Task: estimate the r²SCAN result for the 119Sn Mössbauer spectrum of NbPd12Sn3 (space group P4/mmm).
Answer: mean isomer shift against CaSnO3 or SnO2 1.67 mm/s

Task: estimate the r²SCAN result for the 119Sn Mössbauer spectrum of Ba2Sn3 (space group Cmce).
Answer: mean isomer shift against CaSnO3 or SnO2 2.23 mm/s

Q: What does r²SCAN give for the 119Sn Mössbauer spectrum of Mn3Pd5Sn2 (space group R-3m)?
A: The mean isomer shift against CaSnO3 or SnO2 is 1.38 mm/s.

Q: What does r²SCAN give for the 119Sn Mössbauer spectrum of Sr3InGaSn2 (space group Imm2)?
A: The mean isomer shift against CaSnO3 or SnO2 is 1.90 mm/s.

Q: What does r²SCAN give for the 119Sn Mössbauer spectrum of Ba2AuGa3Sn4 (space group P-4m2)?
A: The mean isomer shift against CaSnO3 or SnO2 is 2.18 mm/s.

Task: estimate the r²SCAN result for the 119Sn Mössbauer spectrum of Ca7Sn3N2 (space group Cmmm).
Answer: mean isomer shift against CaSnO3 or SnO2 1.91 mm/s

Task: estimate the r²SCAN result for the 119Sn Mössbauer spectrum of Ir4Sn3Si (space group Pm).
Answer: mean isomer shift against CaSnO3 or SnO2 1.56 mm/s

Task: estimate the r²SCAN result for the 119Sn Mössbauer spectrum of Sr2MgPt2Sn3 (space group Cm).
Answer: mean isomer shift against CaSnO3 or SnO2 1.91 mm/s

Q: What does r²SCAN give for the 119Sn Mössbauer spectrum of La4AlSn3 (space group Pmm2)?
A: The mean isomer shift against CaSnO3 or SnO2 is 1.92 mm/s.

Q: What does r²SCAN give for the 119Sn Mössbauer spectrum of BaIn2Sn6 (space group Immm)?
A: The mean isomer shift against CaSnO3 or SnO2 is 2.55 mm/s.

Q: What does r²SCAN give for the 119Sn Mössbauer spectrum of Ba6In2Sn (space group Immm)?
A: The mean isomer shift against CaSnO3 or SnO2 is 2.05 mm/s.

Task: estimate the r2SCAN+rVV10 result for the 119Sn Mössbauer spectrum of Sn2BrCl3 (space group C2/m).
Answer: mean isomer shift against CaSnO3 or SnO2 3.96 mm/s

Q: What does r²SCAN give for the 119Sn Mössbauer spectrum of YCoSn3 (space group I4mm)?
A: The mean isomer shift against CaSnO3 or SnO2 is 2.07 mm/s.

Q: What does r2SCAN+rVV10 give for the 119Sn Mössbauer spectrum of Sn3S4 (space group R-3m)?
A: The mean isomer shift against CaSnO3 or SnO2 is 2.86 mm/s.

Task: estimate the r²SCAN result for the 119Sn Mössbauer spectrum of Ba2Ir3InSn4 (space group P-4m2).
Answer: mean isomer shift against CaSnO3 or SnO2 1.77 mm/s

Q: What does r²SCAN give for the 119Sn Mössbauer spectrum of Li4Ni3Co3Sn2O16 (space group Cm)?
A: The mean isomer shift against CaSnO3 or SnO2 is 0.29 mm/s.

Q: What does r²SCAN give for the 119Sn Mössbauer spectrum of Sc2NiSn2 (space group C2/m)?
A: The mean isomer shift against CaSnO3 or SnO2 is 1.74 mm/s.

Q: What does r²SCAN give for the 119Sn Mössbauer spectrum of BaCaPt2Sn4 (space group Amm2)?
A: The mean isomer shift against CaSnO3 or SnO2 is 2.09 mm/s.

Q: What does r²SCAN give for the 119Sn Mössbauer spectrum of La3Sn5 (space group Cmcm)?
A: The mean isomer shift against CaSnO3 or SnO2 is 2.14 mm/s.

Task: estimate the r2SCAN+rVV10 result for the 119Sn Mössbauer spectrum of AuSn2GeTe4 (space group P2/m).
Answer: mean isomer shift against CaSnO3 or SnO2 3.04 mm/s

Q: What does r²SCAN give for the 119Sn Mössbauer spectrum of SrIn7Sn4 (space group P-1)?
A: The mean isomer shift against CaSnO3 or SnO2 is 2.45 mm/s.

Q: What does r²SCAN give for the 119Sn Mössbauer spectrum of Ca2Cu3AuSn4 (space group P-4m2)?
A: The mean isomer shift against CaSnO3 or SnO2 is 1.91 mm/s.

Q: What does r²SCAN give for the 119Sn Mössbauer spectrum of Pd12Sn3Bi (space group P4/mmm)?
A: The mean isomer shift against CaSnO3 or SnO2 is 1.70 mm/s.

Q: What does r²SCAN give for the 119Sn Mössbauer spectrum of Y2Ni4GaSn3 (space group P-4m2)?
A: The mean isomer shift against CaSnO3 or SnO2 is 1.62 mm/s.